Computed values

* titanium sulfide (TiS2) in I4_1/amd, aluminum on the titanium site, 1 in 8: LDA ΔE_sub 2.15 eV
* intermetallic Nb5AlSn2 in C2/c, tantalum on the niobium site (15-fold site), 1 in 20: PBEsol ΔE_sub 0.23 eV
* AgCuGeHgTe4 in I-4, antimony on the germanium site, 1 in 4: r2SCAN ΔE_sub 0.62 eV
* Cd3Hg3S5Se in P1, indium on the mercury site (site 1 of 3), 1 in 9: HSE06 (remark: doubtful: it includes the strain energy of another functional's geometry) ΔE_sub -0.37 eV
* CN5Nb4Ti2 in P1, boron on the nitrogen site (site 1 of 5), 1 in 15: SevenNet-l3i5 (machine-learned potential) ΔE_sub 1.38 eV
* intermetallic NiIn3 in P4_2/mnm, lead on the indium site (6-fold site), 1 in 24: LDA (remark: doubtful: it includes the strain energy of another functional's geometry) ΔE_sub 0.64 eV
* LiNbO3-type O3SnZn, hafnium on the tin site, 1 in 8: HSE06 (remark: doubtful: it includes the strain energy of another functional's geometry) ΔE_sub -5.70 eV
* manganese boride (MnB2) in P6/mmm, gallium on the boron site, 1 in 16: HSE06 (remark: doubtful: it includes the strain energy of another functional's geometry) ΔE_sub 3.66 eV
* L12 Rh3Ti, calcium on the rhodium site, 1 in 24: r2SCAN ΔE_sub 2.25 eV
* chromium bismuth selenide (Cr4BiSe8) in R-3m, iron on the chromium site (site 1 of 2), 1 in 8: LDA (remark: doubtful: it includes the strain energy of another functional's geometry) ΔE_sub 0.47 eV
* intermetallic PtIn2 in Fm-3m, tantalum on the indium site, 1 in 16: SG4 ΔE_sub 0.93 eV
* titanium carbide (Ti2C) in I4_1/amd, tin on the titanium site, 1 in 16: SevenNet-0 (machine-learned potential) ΔE_sub 1.53 eV